DFT results

hafnium dioxide (HfO2) (Pca21), N-N pair (N_O–N_O), charge +3, spin 1/2, on the O site with 3 Hf at a mean 2.10 Å and the O site with 4 Hf at a mean 2.18 Å, about C1 symmetry, nucleus: O with 3 Hf at 1.96 to 2.12 Å, 3.06 Å from the atom with the most spin | r²SCAN on HSE06 geometries (remark: the electron may be partly the host's own; in a test radical the isotropic part was over 25% off the all-electron value) | ¹⁷O A_iso -3.73 MHz | A_dip(¹⁷O) (A∥ = A_iso + 2A_dip) -4.22 MHz